1. tetragonal LaScTiIr2(100) surface (space group I-4m2, No. 119), 8.5 Å slab: vdW-DF (remark: doubtful: it includes the strain energy of another functional's geometry) surface energy 1.48 J/m²
2. hexagonal MgHfPd2 (space group P63/mmc, No. 194), neutral Pd antisite on the Mg site, 32 atoms per supercell, pure elements as reference: DFT-r2SCAN defect formation energy 0.14 eV
3. monoclinic RuPtO4(010) surface (space group P21/c, No. 14), 4.5 Å slab: DFT-r2SCAN density of states within about 0.2 eV of the Fermi level 0.696 states/eV per atom
4. LaBiO3 (space group R-3), (10-11) surface, 10.2 Å film: SCAN ionization potential 5.79 eV
5. WSeS (space group C2/m): r2SCAN+D3(BJ) (remark: doubtful) mean electron mass 0.52 electron masses
6. orthorhombic Ca2Bi2O7 (space group Imma, No. 74), substitutional Ti on the Bi site (site 2 of 2), 1-in-8 replacement: r2SCAN+rVV10 net spin moment of the cell 1 μB, largest spin moment on one atom 0.184 μB
7. rhombohedral Pt2Ni3 (space group R-3m, No. 166): DFT-PBEsol lattice constant a 2.649 Å, lattice constant c 31.07 Å
8. tetragonal Mn7InN2 (space group P4/mmm, No. 123), neutral Mn monovacancy (site 3 of 4), supercell of 40 atoms: DFT-HSE06 density of states within about 0.4 eV of the Fermi level 0.376 states/eV per atom, spin polarisation near the Fermi level -46.66 %, net spin moment of the cell 100.7 μB, largest spin moment on one atom 3.980 μB
9. tetragonal LaIrAl3(100) surface (space group I4mm, No. 107), 8.6 Å slab: DFT-PBEsol computed band gap 0.00 eV
10. GaAl3Sb4 (space group Cc), Cd substituting for Al (site 1 of 3), 1 in 12: DFT-r2SCAN lattice constant a 8.687 Å, lattice constant b 17.53 Å, lattice constant c 7.579 Å, mean distance from the doped site to its 4 nearest neighbours 2.789 Å, change in volume per atom 0.827 %
11. monoclinic Ba2SnSb2 (space group C2/m, No. 12): DFT-HSE06 computed band gap 0.00 eV
12. tetragonal RbAgC2(110) surface (space group P4/mmm, No. 123), 12.6 Å slab: HISS computed band gap 3.96 eV
13. orthorhombic InAl2Ga2Sb5 (space group Imm2, No. 44): evGW0@r2SCAN computed band gap 1.21 eV
14. tetragonal ScMnPt2(100) surface (space group I4/mmm, No. 139), 6.1 Å slab: DFT-HSE06 density of states within about 0.2 eV of the Fermi level 0.403 states/eV per atom, spin polarisation near the Fermi level -11.40 %, largest spin moment on one atom 4.629 μB
15. tetragonal Co2Cu2Al (space group I4/mmm, No. 139): HISS computed band gap 0.00 eV
16. trigonal AlGeO3(10-10) surface (space group P-31m, No. 162), 16.8 Å slab: WC (remark: doubtful: it includes the strain energy of another functional's geometry) surface energy 1.36 J/m²
17. trigonal Hf3ZrBi2P2 (space group P3m1, No. 156): HISS density of states within about 0.4 eV of the Fermi level 0.215 states/eV per atom
18. monoclinic Cd2HgZn2Te5 (space group Cm, No. 8), neutral Cd monovacancy (site 2 of 2), supercell of 30 atoms: DFT-r2SCAN computed widest gap near the Fermi level 0.723 eV, computed gap between filled and empty levels 0.000 eV
19. Hf3ZrMo2Si4 (space group Amm2): DFT-r2SCAN bulk modulus 180 GPa
20. hexagonal VW5N6 (space group P-6m2, No. 187), neutral N monovacancy (site 1 of 3), supercell of 48 atoms: DFT-HSE06 density of states within about 0.4 eV of the Fermi level 0.371 states/eV per atom
21. rhombohedral TiTaCN(11-20) surface (space group R3m, No. 160), 7.7 Å slab: DFT-PBEsol work function 3.69 eV
22. c-Hf3N4, substitutional Li on the Hf site, 1-in-12 replacement: DFT-r2SCAN lattice constant a 6.684 Å, mean distance from the doped site to its 8 nearest neighbours 2.384 Å, change in volume per atom -1.022 %
23. monoclinic BaSbP2 (space group C2/m, No. 12): RPA@r2SCAN energy of formation -0.70 eV per atom
24. monoclinic TiPd2Au4(100) surface (space group C2/m, No. 12), 4.5 Å slab: BLYP density of states within about 0.2 eV of the Fermi level 0.661 states/eV per atom